Computed values

With B2GP-PLYP-D3(BJ)//ωB97X-D3(BJ), we obtain for the gas-phase dissociative ionization e⁻ + Ga(vinyl) → Ga + C2H3⁺ + 2 e⁻ (remark: not checked against measurements) a thermodynamic energy threshold E_thr at 0 K of 11.65 eV.
With CCSD(T)//ωB97X-D3(BJ), we obtain for electron-attachment-induced NH2 loss from gas-phase As(NH2)3 giving As(NH2)2⁻ (remark: not checked against measurements) a thermodynamic energy threshold E_thr at 0 K of 2.37 eV.